DFT results

amorphous In-Zn oxide (In:Zn = 1:1), defect-free | r²SCAN with semicore states (remark: such values missed their lab check; a learned potential made the glass) | average magnitude of the ¹⁷O quadrupole coupling constant C_Q (mean of 4 melt-quenched structures): 2.57 MHz | mean absolute C_Q(¹⁷O), min. of 4 quenched samples: 2.50 MHz | average magnitude of the ¹⁷O quadrupole coupling constant C_Q, highest of 4 melt-quenched structures: 2.66 MHz | scatter (1σ) of the mean size of the quadrupole coupling C_Q of ¹⁷O (over 4 quenched samples): 0.07 MHz | mean size of the quadrupole coupling C_Q of ⁶⁷Zn (mean over 4 quenched samples): 21.4 MHz | mean size of the quadrupole coupling C_Q of ⁶⁷Zn (lowest of 4 quenched samples): 19.6 MHz
amorphous In-Ga-Zn oxide (In:Ga:Zn = 4:1:1), 102 O atoms, defect-free, quenched sample 2 | r²SCAN with semicore states (remark: such values missed their lab check; a learned potential made the glass) | site-averaged absolute value of C_Q for ¹⁷O (all O sites): 3.37 MHz | magnitude of the ¹⁷O quadrupole coupling constant C_Q averaged over the 42 atoms with 3 metal nearest neighbors: 4.75 MHz | magnitude of the ¹⁷O quadrupole coupling constant C_Q averaged over the 60 atoms with 4 metal nearest neighbors: 2.41 MHz